Simulation summary

rev-vdW-DF2//r²SCAN+rVV10 run on W(110) with a terrace Cl density of 0.9 per nm², etch step *WCl3 + *Cl → WCl4(g) (the W is an adatom, and takes Cl from the terrace), lateral cell area of 1.13 nm² (remark: not checked against measurements; a structure isn't fully relaxed; the open-shell product is less sure) finished: E_des (from the most stable adsorbed form found) = 5.40 eV
RPBE//r²SCAN+rVV10 run on Ag(111) with 3.5 Cl per nm² on its terrace, etch step *AgCl + *Cl → AgCl2(g) (the Ag is an adatom, and takes Cl from the terrace), 1.15 nm² cell (remark: not checked against measurements; the open-shell product is less sure; the product is barely a minimum) finished: desorption energy (E_des) of the gas-phase product = 1.65 eV